α-cristobalite SiO₂ (101) with silanol number αOH = 4.9 nm⁻² (single silanols), Si atom (in C2H7O3Si; bonded to O and 2 C, and to O of the surface) of the adsorbed product of the step O-SiHMe2* + O3 → O-SiMe2(OOOH)* (earlier: SiH2Me2 binds at O-H and loses H as H2), adsorbed at a surface density of 0.61 × 10¹⁴ per cm² by r²SCAN ΔSCF on r²SCAN+rVV10 geometries (remark: not checked against measurements; the product may have lower forms) -> core-level Si 2p3/2 binding-energy shift (relative to Si bonded to 2 H and 2 C in gaseous SiH2Me2) 0.87 eV, initial-state part of the Si 2p3/2 shift (relative to Si bonded to 2 H and 2 C in gaseous SiH2Me2) 1.49 eV, final-state (screening) part of the Si 2p3/2 shift (relative to Si bonded to 2 H and 2 C in gaseous SiH2Me2) -0.62 eV
Al(CH₃)₂Cl* → Al(CH₃)Cl* + CH₃* on F-precovered, Al-terminated Al₃Ti(110) (15.0 F/nm²), slab area 1.4 × 10⁻¹⁴ cm² per cell by rev-vdW-DF2 (remark: this method missed its lab check on clean surfaces' barriers; the layer has a lower arrangement that the search missed; the barrier may be too high, as the path starts above the reactants' lowest state; the surface itself rearranges; the layer rearranges into a higher form than its reference, and a lower one may exist; may include a further rebuilding of the surface) -> apparent activation energy relative to the gas-phase reactant 0.34 eV
intact Si–O bond near the interface of monoclinic-phase HfO₂(001) on amorphous SiO₂, 0.6 Å into the amorphous SiO2 from interface 1, total charge 0, reaction: Si-O + NH3 → Si-NH2 + H-O by RPBE (remark: one path at one site in one model; the bonds that change differ from those named; not checked against measurements) -> total-energy change from initial to final state 0.30 eV
gas-phase dissociation TeH(hmds)⁺ → TeH + hmds⁺ (rearranged), hmds: bis(trimethylsilyl)amido by ωB97M-V//ωB97X-D3(BJ) (remark: not checked against measurements) -> E_diss at 0 K 0.56 eV
Sn(NMe2)4 adsorbed on Ge(100)-(2×1), with one H on each dimer atom, intact molecule, surface coverage 0.78 nm^-2 by r²SCAN+rVV10 (remark: not checked against measurements; at best metastable, as a reacted form is lower in r2SCAN+rVV10) -> adsorption energy E_ads (negative = exothermic) -0.72 eV
zinc-blende SiGe in F-43m, Pd on Si's site, an ordered alloy, charge -1, spin 1/2, about C1 symmetry, nucleus: Si with 4 Ge at 2.39 to 2.41 Å, 3.91 Å from the atom with the most spin by HSE06 (remark: not the lowest state that a search found; the ground state is unsure; sensitive to the k-mesh) -> spin-up minus spin-down electron count in the atom's Voronoi cell 0.028 electrons, s contribution to the site's PAW-sphere spin magnetisation 0.003 electrons, PAW-sphere p spin population of the atom 0.009 electrons, Nd↑ − Nd↓ in the atom's PAW sphere 0.001 electrons
IGZO (InGaZnO₄) in P2/m, no. 10, complex formed by W incorporated on the In sublattice and antisite Zn on the Ga sublattice, cation-ordered structure, In site coordinated by 6 O, average distance 2.19 Å, total magnetic moment 0 μB for q = +2 and 1 μB for q = +1 by DD-r²SCAN (remark: such values missed their lab check) -> FWHM at 0 K of the luminescence from hole capture by a centre of charge +1 0.37 eV
fluorinated bixbyite In2O3(111), with 3.4 F per nm², reaction In(NMe3)* + 3 F* → In vacancy + InF3(NMe3)(g) at a top In atom (originally bonded to 3 O and 3 F), 1.78 nm² cell by rev-vdW-DF2//r²SCAN+rVV10 (remark: not checked against measurements; a state may be metastable) -> energy required for desorption of the etch product 4.57 eV
zinc-blende GaAs in F-43m, Te on As's site next to a vacancy of Ga, charge 0, spin 1, about C3v symmetry, nucleus: Ga with 4 As at 2.45 to 2.48 Å, 2.46 Å from the atom with the most spin, mean of 6 alike by HSE06 (remark: the ground state is unsure; probably depends on the cell's size) -> spin-up minus spin-down electron count in the atom's Voronoi cell 0.024 electrons, s contribution to the site's PAW-sphere spin magnetisation -0.001 electrons, PAW-sphere p spin population of the atom 0.014 electrons, Nd↑ − Nd↓ in the atom's PAW sphere 0.008 electrons
bare Cu(111) slab, surface Cu atom (bonded to 9 Cu, and to Ga of the adsorbate; level with the adsorbate-free surface's top heavy atom; one of 3 alike) beside reacted GaBr3 (split into BrGa (on Cu) and 2 × Br (on Cu)), adsorbed at a surface density of 1.14 × 10¹⁴ per cm² by r²SCAN ΔSCF on r²SCAN+rVV10 geometries (remark: its lab check passed, but had no case like this; other products may be lower) -> Cu 2p3/2 binding energy (referenced to the Fermi level, calibrated to one measured line) 932.94 eV, XPS chemical shift of Cu 2p3/2 from the substrate component 0.14 eV, Cu 2p3/2 initial-state shift vs. the substrate line 0.13 eV, Cu 2p3/2 XPS shift due to final-state effects, measured from the substrate's own peak 0.01 eV
first transition state (TS1) along the pathway by which HCl breaks the In–N bond of In(NH₂)₂(NH₃)-NHIn(NH₂)₂(NH₃) (a cluster representing InN) in water, 3 further explicit waters, etchant at 1 mol/L, its parts already together, a path on which the metal first binds the new group; at this point: In-Cl forms by B3LYP-D4/C-PCM -> In–N distance to the leaving group 2.195 Å, imag. freq. (abs. value) 39 cm⁻¹, incipient In–Cl bond length 3.218 Å, angle between the forming bond and the leaving-group bond 75 degrees
Al3 Ru2 in I4/mmm, no. 139, Rh incorporated on the Al sublattice, most favorable crystallographically distinct site, rich conditions limited only by the pure elements or spontaneous vacancies, no other intermetallics or compounds included by RPBE on r²SCAN geometries (remark: not checked against measurements) -> defect formation energy of dissolved Rh, Ru-rich chemical potentials, bulk Rh reference 0.54 eV, defect formation energy of dissolved Rh, Al-rich chemical potentials, bulk Rh reference 1.66 eV
β-gallium oxide, Tc incorporated on the Ga sublattice, charge +2, spin 1, on the Ga site with 6 O at a mean 2.00 Å, about C1 symmetry, nucleus: Ga with 4 O at 1.81 to 1.91 Å, 3.41 Å from the atom with the most spin by r²SCAN on HSE06 geometries (remark: the isotropic part lacks core polarization; in a test radical the isotropic part was over 25% off the all-electron value) -> gallium-69 contact hyperfine constant 17.7 MHz, b(⁶⁹Ga) (axial hf term, A∥ = a + 2b) 1.81 MHz
Ir in place of one Si atom in the top plane of the Co/Si-terminated CoSi(100) surface by RPBE on rescaled rev-vdW-DF2 geometries (remark: the same calculation in rev-vdW-DF2 missed its lab check on pure metals; the clean slab may be magnetic) -> Ir_Si defect formation energy with chemical potentials from solid Ir and solid Si 1.85 eV
gaseous Mg(EtCp)2, name: bis(ethylcyclopentadienyl)magnesium by binary-encounter-Bethe (BEB) theory on G0W0 levels//ωB97X-D3(BJ) (remark: not checked against measurements) -> total cross section for ionization by electron impact at 50 eV 37.2 Å², total cross section for ionization by electron impact at 70 eV 38.8 Å², total cross section for ionization by electron impact at 100 eV 37.2 Å², total cross section for ionization by electron impact at 200 eV 28.9 Å², total cross section for ionization by electron impact at 500 eV 16.7 Å², total cross section for ionization by electron impact at 1000 eV 10.1 Å²
molybdenum phosphide (MoP) in P-6m2, no. 187, WC structure, sheared on the (0001) plane in the [2-1-10] direction, all other stresses zero by PBEsol (remark: the same calculation in r2SCAN missed its lab check; in r2SCAN an instability sets in before the peak) -> theoretical shear strength at the first true-stress peak 29.1 GPa
indium zinc oxide (amorphous, 1 In per 3 Zn), O atom (bonded to 4 Zn; 3.02 Å from the defect) at an O vacancy holding two H (charge +2; as one H on metal and a hydroxyl; the missing O was bonded to 1 In and 3 Zn; nearest metals In at 1.9 Å, Zn at 2.2 Å, Zn at 2.2 Å, Zn at 2.3 Å and In at 3.3 Å) by r2SCAN (remark: such values missed their lab check; a learned potential made the glass) -> ¹⁷O quadrupole coupling C_Q (eQV_zz/h) 2.14 MHz, EFG asymmetry parameter η 0.58
single Cl adatom on the Ag(110) surface by transition-state theory on PBEsol with r²SCAN+rVV10's prefactor (remark: the same calculation in r2SCAN+rVV10 missed its lab check on barriers; only a scale, as the barrier is under 3 kT) -> surface-diffusion hop rate per path, second-lowest-barrier direction, 25 °C 4.3e+10 s⁻¹, surface-diffusion hop rate per path, second-lowest-barrier direction, 100 °C 5.7e+10 s⁻¹, surface-diffusion hop rate per path, second-lowest-barrier direction, 250 °C 7.8e+10 s⁻¹, surface-diffusion hop rate per path, second-lowest-barrier direction, 400 °C 9.2e+10 s⁻¹
amorphous Ta2O5 with 4.7 OH per nm², Ti atom (in C9H21O3Ti; bonded to 3 O, and to 3 O of the surface) of the adsorbed product of the step O-H* + Ti(OiPr)4 → O-Ti(OiPr)3* + iPrOH, coverage 0.79 per nm² by HSE06 ΔSCF on r²SCAN+rVV10 geometries (remark: its lab check passed, but had no case like this; one small patch, and a learned potential made the glass; the surface is metastable, as it has a lower form; its calibration, in a metal, may not carry over; the product may have lower forms; less sure for a transition metal in a compound) -> Ti 2p3/2 binding energy (referenced to the vacuum level of the adsorbate-free surface, calibrated to one measured line) 462.62 eV
amorphous InGaZnO_x (In/Ga/Zn molar ratio 5/1/3), In atom (bonded to 6 O; 3.72 Å from the defect) at an O vacancy (charge +2; the missing O was bonded to 3 In and 1 Zn; nearest metals Zn at 2.1 Å, In at 2.5 Å, In at 2.6 Å, In at 2.8 Å and Zn at 3.1 Å) by r2SCAN (remark: not checked against measurements; a learned potential made the glass; includes a lasting rearrangement of the glass; without the cell's charged background, about 0.2 eV higher per unit of positive charge; with the core hole its sign may differ) -> initial-state In 1s core-level binding energy shift relative to the In average in the defect-free film 0.28 eV, initial-state indium 1s core-electron binding energy minus that of the same atom without the defect 0.27 eV
an extra C atom in amorphous TaC, in one cell, at the most stable site, with nearby atoms Ta 2.13, Ta 2.15, Ta 2.19, Ta 2.20, Ta 2.36 Å away, without zero-point energy by RPBE on rescaled r²SCAN geometries (remark: not checked against measurements; the glass itself settled at a site, which makes this unsure; a cell of the glass isn't fully settled; a most stable site has a host atom moved to another place, and a lower one may have been missed; a learned potential made the glass) -> solution energy per atom at the lowest-energy site, referenced to diamond -0.86 eV
SiH₃N(CH₃)₂ on Si-terminated C54 TiSi₂(111) with 5.9 preadsorbed I atoms per nm², slab area 1.36 × 10⁻¹⁴ cm² per cell by rev-vdW-DF2 (remark: this method missed its lab check on clean surfaces; an adsorbed state may be short-lived; the layer has a lower arrangement that the search missed; it binds differently on the clean surface) -> adsorption energy difference from the bare surface (positive if weaker) 0.55 eV
F-terminated Si(110) (one F per surface Si atom), etch step (*Si)(*SiF)2SiF + H2O(g) → (*Si)(*SiF)2Si(OH) + HF(g) (H2O replacing F), simulation box with 1.25 nm² in-plane area by HSE06-D3(BJ)//r²SCAN+rVV10 (remark: not checked against measurements; includes a rearrangement after desorption) -> E_des of the gaseous product -0.28 eV
hydroxyl-covered (0001) face of alpha-Al₂O₃ bearing 15.3 bridged OH groups per square nanometre, Ru atom (in a molecule with no bond to the surface; bonded to 7 C) of intact adsorbed tricarbonyl(2,3-dimethylbutadiene)ruthenium, adsorbed at a surface density of 0.73 × 10¹⁴ per cm² by PBEsol ΔSCF on r²SCAN+rVV10 geometries (remark: its lab check passed, but had no case like this; its calibration, in a metal, may not carry over; less sure for a transition metal in a compound) -> Ru 3d5/2 binding energy (referenced to the vacuum level of the adsorbate-free surface, calibrated to one measured line) 285.92 eV
N3 Nb4 in I4/mmm, no. 139, Au interstitial defect by optB86b-vdW on r²SCAN geometries (remark: not checked against measurements) -> solution energy of Au relative to bulk Au 4.96 eV
planar-constrained hexagonal h-AlN with 16.7% of the cations replaced by Li and 16.7% by P, fully relaxed Al₃₂Li₈P₈N₄₈ supercell, one special quasi-random structure by LDA (remark: not checked against measurements) -> a-axis lattice constant 3.268 Å, lattice constant c 4.048 Å
the reaction SiHCl3* → SiCl3* + H* on Si-terminated MnP-type RhSi(011) (axes b < a < c) precovered with 20.2 Rh per nm², 1.58 nm² cell by harmonic transition-state theory on rev-vdW-DF2 (remark: this method missed its lab check on clean surfaces' barriers; the path may rise further; only an estimate, as no saddle converged; may be too fast, as any rise to the separated fragments isn't counted; further bonds break past the saddle) -> log10 of the probability of reaction per surface impingement from the gas at 300 °C 0.0
cobalt disilicide (CoSi₂) in Fm-3m, no. 225, migration of the P interstitial, lowest-energy state has P occupying a Co site with that Co displaced, partial pressures of PH₃ and H₂ both 1 bar, assuming dilute solution and no compound by PBEsol + harmonic transition-state theory on rescaled r²SCAN geometries and vibrations (remark: not checked against measurements; reaching this path from the most stable site may cost more) -> base-10 logarithm of the permeability in atoms per meter per second at 100 °C -23.0, base-10 logarithm of the permeability in atoms per meter per second at 400 °C -2.3, base-10 logarithm of the permeability in atoms per meter per second at 800 °C 7.4
hydroxylated (0001) surface of wurtzite ZnO with 5.6 bridging OH groups per nm², surface O atom (bonded to H and Zn, and to Ga of the adsorbate; 0.6 Å above the adsorbate-free surface's top heavy atom) beside the adsorbed product of the step O-H* + Ga(NMe2)3 → O-Ga(NMe2)2* + HNMe2, adsorbed at a surface density of 0.92 × 10¹⁴ per cm² by HSE06 ΔSCF on r²SCAN+rVV10 geometries (remark: its lab check passed, but had no case like this; the slab has an unscreened polarization field; the slab's own field lowers the top's lines by roughly 0.2 eV against the substrate's; the product may have lower forms) -> O 1s binding energy (referenced to the vacuum level of the adsorbate-free surface, calibrated to one measured line) 534.99 eV, XPS chemical shift of O 1s from the substrate component 1.88 eV
amorphous InGaZnO_x (In/Ga/Zn molar ratio 3/1/1), Ga atom (bonded to 5 O; 3.67 Å from the defect) at an O vacancy with one H 3.6 Å away (charge -1; as H on metal; the missing O was bonded to 3 In; the metals nearest to the vacant site are Ga at 1.7 Å, In at 1.7 Å, In at 2.3 Å, In at 3.1 Å and In at 3.1 Å) by r2SCAN (remark: such values missed their lab check; a learned potential made the glass; it may ionize in a larger cell; metals trap two of the electrons, and in HSE06 such forms are almost never as stable as charge +1; the sign means little, as η is near 1) -> ⁷¹Ga quadrupole coupling constant (C_Q) -6.6 MHz, EFG asymmetry parameter η 0.99
titanium nitride (TiN) in Fm-3m, no. 225, (100) cleavage through a layer of substitutional Ta on Ti sites, 1 Ta per 4 primitive 2D cells (2.79 nm⁻²), neutral cell, cleavage plane between layers 2.12 Å apart, both faces expose Ti and N by r2SCAN -> unrelaxed E_sep (opening δ = 0.25 Å) 0.484 J m-2, unrelaxed E_sep (opening δ = 0.38 Å) 0.894 J m-2, unrelaxed E_sep (opening δ = 0.45 Å) 1.121 J m-2, unrelaxed E_sep (opening δ = 0.65 Å) 1.720 J m-2, unrelaxed E_sep (opening δ = 0.9 Å) 2.297 J m-2, unrelaxed E_sep (opening δ = 1.4 Å) 2.925 J m-2
amorphous In-Ga oxide (In:Ga = 2:1), O atom (bonded to 2 In and 1 Ga; 3.93 Å from the defect) at interstitial H (charge +1; as a hydroxyl; nearest metals In at 2.5 Å, In at 2.5 Å, In at 2.8 Å, In at 3.0 Å and In at 3.1 Å) by r2SCAN (remark: such values missed their lab check; a learned potential made the glass) -> ¹⁷O quadrupole coupling C_Q (eQV_zz/h) 5.66 MHz, EFG asymmetry parameter η 0.28